Simulation summary

| formula | case | functional | remark | energy of the overall reaction per atom removed [eV] |
|---|---|---|---|---|
| HfO2(-111) (monoclinic, fluorinated surface, 18.3 F/nm²) | reaction Hf* + 4 F* + 2 Hhfac(g) → Hf vacancy + HfF2(hfac)2(g) + 2 HF(g) at a top Hf atom (originally bonded to 6 F; already out on the surface, 6.3 Å from its lattice site), rebuilt surface, 1.31 nm² simulation cell | RPBE//r2SCAN+rVV10 | r2SCAN+rVV10 missed its lab check on which materials etch; the surface has many rebuilt forms, and lower ones may exist; the surface is metastable, as it has a lower form | 1.23 |
| SnF4(001) | reaction Sn* + 4 F* + 4 HI(g) → Sn vacancy + SnI4(g) + 4 HF(g) at a top Sn atom (originally bonded to 6 F), 1.65 nm² cell | ωB97M-V//r2SCAN+rVV10 | r2SCAN+rVV10 missed its lab check on which materials etch | 1.71 |